Calculated properties

GeSiO4 (space group P3121) (start: r²SCAN) was studied in G₀W₀@r²SCAN, where its least direct gap by G0W0 from r2SCAN equals 8.31 eV and its excess of the least direct gap over the band gap by G0W0 from r2SCAN equals 0.10 eV.

Within r²SCAN+rVV10, the (110) surface of monoclinic CuAuGa$_2$Te$_2$Se$_2$ (space group #5) is found to have a surface energy of 0.3 J/m².

Within r²SCAN, monoclinic Tb-Ir-Ga compound Tb$_2$Ir$_2$Ga (space group #15) is found to have a volume of 20 Å³ per atom.

rhombohedral CdIn$_2$Ga$_2$P$_4$Se (space group #160) was studied in r²SCAN+rVV10, where its bulk modulus equals 72 GPa.